Simulation summary

At the r2SCAN+SOC level, a SrAg₂Al₂(100) slab in #139 (8.7 Å thick film) (remark: doubtful: it includes the strain energy of another functional's geometry) shows a surface energy of 0.96 J/m2.

According to r2SCAN+rVV10, a neutral gold-on-rhodium antisite in Sc₃RhAu₂ in #123 (24-atom supercell) has a density of states within about 0.4 eV of the Fermi level of 0.638 states/eV per atom.

At the r2SCAN level, β-diniobium carbide shows a density of states within about 0.4 eV of the Fermi level of 0.455 states/eV per atom.

According to DD-PBE0, a tin-on-bismuth substitution in NaBiZr₂O₆ in #146 (on 1 of 4 sublattice sites) (remark: doubtful) has a calculated widest gap near the Fermi level of 1.786 eV.

At the LDA level, the (100) surface of Ag8In3 in C2/m (9.0 Å film) shows a work function of 4.25 eV.

At the PET-OMat-S (machine-learned potential) level, Hg substituting for Zn in VMnRuZn in F-43m (1 in 8) shows a substitution energy of 1.74 eV.

At the PBEsol level, LaGaAl in #194 shows a density of states within about 0.4 eV of the Fermi level of 0.690 states/eV per atom.

According to PET-OMat-S (machine-learned potential), a magnesium-on-indium substitution in BaAuIn₂Ge in #107 (on 1 of 10 sublattice sites) has a substitution energy of -0.20 eV.

According to r2SCAN+SOC, an yttrium-on-scandium substitution in ScAl₂ in #194 (on 1 of 12 sublattice sites) has a substitution energy of -0.01 eV.

At the HSE06 level, a sulfur-on-arsenic substitution (site 6 of 8) in ordered In₀.₂₅Al₀.₇₅BAs₂ in #8 (on 1 of 24 sublattice sites) shows a density of states within about 0.4 eV of the Fermi level of 0.077 states/eV per atom.

At the PBEsol level, ordered Cd₀.₇₅Mg₀.₂₅S₀.₅Se₀.₅ in #12 shows a lattice constant a of 6.716 Å, a lattice constant b of 3.878 Å, a lattice constant c of 12.83 Å, a density of 5.891 g/cm³, a mean distance to the nearest neighbour of 2.721 Å and a mean distance from Mg to its 6 nearest neighbours of 2.726 Å.

According to LDA, the (100) surface of Ag5Cu3 in C2/m (9.0 Å film) (remark: doubtful: it includes the strain energy of another functional's geometry) has a surface energy of 1.75 J/m2.

According to r2SCAN, a neutral Ir vacancy in IrPdZnSn in I-4m2 (32-atom cell) has a mean outward shift of the defect site's first shell of neighbours of -0.005 Å and a largest shift of a host atom of 0.090 Å.

At the PBEsol level, a BaAg₂BiAs(100) slab in #129 (9.4 Å thick film) shows a work function of 3.74 eV.

According to PET-OMat-S (machine-learned potential), Ta4V4Pd in Cm has a bulk modulus of 183 GPa.

According to HSE06, a zinc-on-indium substitution in InGaAlN₃ in #9 (on 1 of 6 sublattice sites) (remark: doubtful: a missing or small moment may come from starting with too little spin, or none) has a calculated widest gap near the Fermi level of 2.902 eV and a calculated gap between filled and empty levels of 0.000 eV.

According to r2SCAN+D3(BJ)-ATM, a boron-on-carbon substitution (site 1 of 2) in V₈Ga₂C₃N₃ in #164 (doped with 16.7% boron) has a density of states within about 0.4 eV of the Fermi level of 0.602 states/eV per atom.

According to r2SCAN, a neutral antimony monovacancy in HfSbTe in #12 (30-atom supercell, elemental reference states) has a formation energy of 1.27 eV.

At the LDA level, tetratantalum hafnium pentacarbide (HfTa₄C₅) in #87 (remark: doubtful: it includes the strain energy of another functional's geometry) shows a formation energy of -0.80 eV/atom.

According to r2SCAN, a vanadium-on-tungsten substitution (next to 4 Ag, 4 Al and 4 Cu) in W₂Ag₂CuAl₃ in #99 (on 1 of 8 sublattice sites) has a substitution energy of -1.22 eV.

According to BLYP, a Co₂PdNi(100) slab in #119 (5.4 Å thick film) has a density of states within about 0.2 eV of the Fermi level of 1.470 states/eV per atom, a spin polarisation near the Fermi level of -81.34 % and a largest spin moment on one atom of 1.946 μB.

According to HSE06, ZrTiN in #59 has a bulk modulus of 167 GPa.

At the PBEsol level, a BaAg₃Sb₂(110) slab in #12 (8.8 Å thick film) shows a calculated band gap of 0.00 eV.

According to SG4, Zr₄CoNiPt₂ in #6 has a calculated band gap of 0.00 eV.